Simulation summary

Formula, Functional, Remark, Result
pseudomorphic Ni on Zn(0001), rev-vdW-DF2, the same calculation in r2SCAN+rVV10 missed its lab check on wetting, "wetting energy per atom for monolayer 1 (relative to unstrained bulk metal, negative if wetting is favorable) 0.56 eV; differential formation energy per atom of monolayer 2 (reference: unstrained bulk metal) 0.13 eV; differential formation energy per atom of monolayer 3 (reference: unstrained bulk metal) 0.06 eV; Δγ = (E_ML/sub − E_sub − N E_bulk)/A 1.50 J m-2; energy change per atom on swapping the first monolayer with the substrate's outermost layer -0.73 eV"
pseudomorphic Mo/Rh(110), RPBE, the same calculation in r2SCAN+rVV10 missed its lab check on wetting, "wetting energy per atom for monolayer 1 (relative to unstrained bulk metal, negative if wetting is favorable) 0.15 eV; differential formation energy per atom of monolayer 2 (reference: unstrained bulk metal) 0.31 eV; differential formation energy per atom of monolayer 3 (reference: unstrained bulk metal) 0.28 eV; Δγ = (E_ML/sub − E_sub − N E_bulk)/A 0.24 J m-2; E_b(1 ML) = (E_slab + N E_atom − E_ML/slab)/N 5.50 eV; energy change per atom on swapping the first monolayer with the substrate's outermost layer -0.73 eV"
pseudomorphic Zn/Ag(110), GGA-PBEsol, the same calculation in r2SCAN+rVV10 missed its lab check on wetting, "wetting energy per atom for monolayer 1 (relative to unstrained bulk metal, negative if wetting is favorable) -0.20 eV; Δγ = (E_ML/sub − E_sub − N E_bulk)/A -0.27 J m-2; E_b(1 ML) = (E_slab + N E_atom − E_ML/slab)/N 1.78 eV; energy change per atom on swapping the first monolayer with the substrate's outermost layer 0.11 eV"
pseudomorphic Ta/Pd(100), RPBE, the same calculation in r2SCAN+rVV10 missed its lab check on wetting; the program warned about an electronic state; the slab's magnetism may be an artefact, "wetting energy per atom for monolayer 1 (relative to unstrained bulk metal, negative if wetting is favorable) 0.36 eV; differential formation energy per atom of monolayer 2 (reference: unstrained bulk metal) -0.36 eV; differential formation energy per atom of monolayer 3 (reference: unstrained bulk metal) 0.31 eV; Δγ = (E_ML/sub − E_sub − N E_bulk)/A 0.74 J m-2; E_b(1 ML) = (E_slab + N E_atom − E_ML/slab)/N 7.11 eV; energy change per atom on swapping the first monolayer with the substrate's outermost layer -1.54 eV"
pseudomorphic W on clean cubic TaN(100), rev-vdW-DF2, "the same calculation in r2SCAN+rVV10 missed its lab check on wetting; depends on the slab's thickness, as the crystal is unstable; a soft, vacancy-free slab, unlike the real crystal; the slab's layers can slide, which moves energies by 0.2 eV", "wetting energy per atom for monolayer 1 (relative to unstrained bulk metal, negative if wetting is favorable) 1.71 eV; Δγ = (E_ML/sub − E_sub − N E_bulk)/A 2.85 J m-2; E_b(1 ML) = (E_slab + N E_atom − E_ML/slab)/N 7.02 eV"
pseudomorphic Ir/Au(100), rev-vdW-DF2, the same calculation in r2SCAN+rVV10 missed its lab check on wetting, "wetting energy per atom for monolayer 1 (relative to unstrained bulk metal, negative if wetting is favorable) 2.00 eV; differential formation energy per atom of monolayer 2 (reference: unstrained bulk metal) -0.37 eV; differential formation energy per atom of monolayer 3 (reference: unstrained bulk metal) 0.28 eV; Δγ = (E_ML/sub − E_sub − N E_bulk)/A 3.76 J m-2; E_b(1 ML) = (E_slab + N E_atom − E_ML/slab)/N 5.71 eV; energy change per atom on swapping the first monolayer with the substrate's outermost layer -0.78 eV"
pseudomorphic Mo/Os(0001), RPBE, the same calculation in r2SCAN+rVV10 missed its lab check on wetting, "wetting energy per atom for monolayer 1 (relative to unstrained bulk metal, negative if wetting is favorable) 0.04 eV; differential formation energy per atom of monolayer 2 (reference: unstrained bulk metal) 0.33 eV; differential formation energy per atom of monolayer 3 (reference: unstrained bulk metal) 0.36 eV; Δγ = (E_ML/sub − E_sub − N E_bulk)/A 0.10 J m-2; E_b(1 ML) = (E_slab + N E_atom − E_ML/slab)/N 5.61 eV; energy change per atom on swapping the first monolayer with the substrate's outermost layer -0.15 eV"
pseudomorphic Ir/Pd(110), rev-vdW-DF2, the same calculation in r2SCAN+rVV10 missed its lab check on wetting, "wetting energy per atom for monolayer 1 (relative to unstrained bulk metal, negative if wetting is favorable) 1.06 eV; differential formation energy per atom of monolayer 2 (reference: unstrained bulk metal) -0.27 eV; differential formation energy per atom of monolayer 3 (reference: unstrained bulk metal) 0.22 eV; Δγ = (E_ML/sub − E_sub − N E_bulk)/A 1.57 J m-2; E_b(1 ML) = (E_slab + N E_atom − E_ML/slab)/N 6.65 eV; energy change per atom on swapping the first monolayer with the substrate's outermost layer -0.63 eV"
pseudomorphic Zn on Rh(100), GGA-PBEsol, the same calculation in r2SCAN+rVV10 missed its lab check on wetting, "wetting energy per atom for monolayer 1 (relative to unstrained bulk metal, negative if wetting is favorable) -1.09 eV; differential formation energy per atom of monolayer 2 (reference: unstrained bulk metal) 0.07 eV; differential formation energy per atom of monolayer 3 (reference: unstrained bulk metal) 0.04 eV; Δγ = (E_ML/sub − E_sub − N E_bulk)/A -2.44 J m-2; E_b(1 ML) = (E_slab + N E_atom − E_ML/slab)/N 2.67 eV; energy change per atom on swapping the first monolayer with the substrate's outermost layer 0.66 eV"
pseudomorphic Ru/Pd(110), rev-vdW-DF2, the same calculation in r2SCAN+rVV10 missed its lab check on wetting, "wetting energy per atom for monolayer 1 (relative to unstrained bulk metal, negative if wetting is favorable) 1.23 eV; differential formation energy per atom of monolayer 2 (reference: unstrained bulk metal) -0.02 eV; differential formation energy per atom of monolayer 3 (reference: unstrained bulk metal) 0.16 eV; Δγ = (E_ML/sub − E_sub − N E_bulk)/A 1.82 J m-2; E_b(1 ML) = (E_slab + N E_atom − E_ML/slab)/N 5.93 eV; energy change per atom on swapping the first monolayer with the substrate's outermost layer -0.58 eV"
pseudomorphic Mg/Hf(0001), r2SCAN+rVV10, this method missed its lab check on wetting; the slab's magnetism may be an artefact, "wetting energy per atom for monolayer 1 (relative to unstrained bulk metal, negative if wetting is favorable) -0.48 eV; differential formation energy per atom of monolayer 2 (reference: unstrained bulk metal) -0.12 eV; differential formation energy per atom of monolayer 3 (reference: unstrained bulk metal) -0.06 eV; Δγ = (E_ML/sub − E_sub − N E_bulk)/A -0.88 J m-2; E_b(1 ML) = (E_slab + N E_atom − E_ML/slab)/N 2.30 eV; energy change per atom on swapping the first monolayer with the substrate's outermost layer 0.95 eV"
pseudomorphic Ag/W(110), RPBE, the same calculation in r2SCAN+rVV10 missed its lab check on wetting, "wetting energy per atom for monolayer 1 (relative to unstrained bulk metal, negative if wetting is favorable) -0.35 eV; differential formation energy per atom of monolayer 2 (reference: unstrained bulk metal) 0.00 eV; differential formation energy per atom of monolayer 3 (reference: unstrained bulk metal) 0.05 eV; Δγ = (E_ML/sub − E_sub − N E_bulk)/A -0.77 J m-2; E_b(1 ML) = (E_slab + N E_atom − E_ML/slab)/N 2.36 eV; energy change per atom on swapping the first monolayer with the substrate's outermost layer 1.87 eV"
pseudomorphic V/Pd(111), rev-vdW-DF2, the same calculation in r2SCAN+rVV10 missed its lab check on wetting, "wetting energy per atom for monolayer 1 (relative to unstrained bulk metal, negative if wetting is favorable) 0.33 eV; differential formation energy per atom of monolayer 2 (reference: unstrained bulk metal) -0.22 eV; differential formation energy per atom of monolayer 3 (reference: unstrained bulk metal) 0.08 eV; Δγ = (E_ML/sub − E_sub − N E_bulk)/A 0.80 J m-2; energy change per atom on swapping the first monolayer with the substrate's outermost layer -1.16 eV"
epitaxial Ti film lattice-matched in plane to single-layer WSe₂, rev-vdW-DF2, the same calculation in r2SCAN+rVV10 missed its lab check on wetting, "wetting energy per atom for monolayer 1 (relative to unstrained bulk metal, negative if wetting is favorable) 1.60 eV; differential formation energy per atom of monolayer 2 (reference: unstrained bulk metal) -0.06 eV; differential formation energy per atom of monolayer 3 (reference: unstrained bulk metal) 0.33 eV; Δγ = (E_ML/sub − E_sub − N E_bulk)/A 2.72 J m-2; E_b(1 ML) = (E_slab + N E_atom − E_ML/slab)/N 3.78 eV"
pseudomorphic V/TaC(100) with a clean substrate surface, r2SCAN+rVV10, this method missed its lab check on wetting, "wetting energy per atom for monolayer 1 (relative to unstrained bulk metal, negative if wetting is favorable) 0.68 eV; differential formation energy per atom of monolayer 2 (reference: unstrained bulk metal) -0.45 eV; differential formation energy per atom of monolayer 3 (reference: unstrained bulk metal) -0.09 eV; Δγ = (E_ML/sub − E_sub − N E_bulk)/A 1.10 J m-2; E_b(1 ML) = (E_slab + N E_atom − E_ML/slab)/N 4.23 eV"
pseudomorphic Ta/Os(0001), RPBE, the same calculation in r2SCAN+rVV10 missed its lab check on wetting, "wetting energy per atom for monolayer 1 (relative to unstrained bulk metal, negative if wetting is favorable) 0.06 eV; differential formation energy per atom of monolayer 2 (reference: unstrained bulk metal) 0.24 eV; differential formation energy per atom of monolayer 3 (reference: unstrained bulk metal) 0.36 eV; Δγ = (E_ML/sub − E_sub − N E_bulk)/A 0.15 J m-2; E_b(1 ML) = (E_slab + N E_atom − E_ML/slab)/N 7.41 eV; energy change per atom on swapping the first monolayer with the substrate's outermost layer 0.00 eV"